Task: estimate the r²SCAN+rVV10 result for a film of cubic ZnAl₂O₄ (100) on cubic Ge (100), lattice match 2.
Answer: work of separation 1.83 J/m², shortest distance across 1.84 Å and interface dipole 1.38 eV

Task: estimate the r²SCAN+rVV10 result for a film of bcc Na (110) on TiO₂ (110) [P4₂/mnm] (remark: this method failed a lab check: work of separation).
Answer: work of separation 1.35 J/m²

Q: What does r²SCAN+rVV10 give for a film of bcc Na (110) on CsCl-type NdZn (110), lattice match 2?
A: The work of separation is 0.871 J/m², the shortest distance across is 3.08 Å and the contact potential is -0.478 eV.

Task: estimate the r²SCAN+rVV10 with HSE06 band edges result for cubic GaN (100)/zinc-blende ZnTe (100), lattice match 2.
Answer: valence offset (film less substrate) -0.407 eV and conduction offset (film less substrate) 0.563 eV